Calculated properties

crystal; space group; system; theory; density of states within about 0.2 eV of the Fermi energy [states/eV per atom]
hexagonal Hf2CS; P6_3/mmc; in the unit cell of Ti2CS; DFT-PBE; 0.134